Computed values

ZrAu2, (110)-oriented film, approximately 10 Å thick, with Ag on the outermost Au sites by GGA-PBEsol → work function 4.43 eV
Ti6Ta2Mo (P-3), (0001) surface, 8.4 Å film by r2SCAN meta-GGA → work function 3.34 eV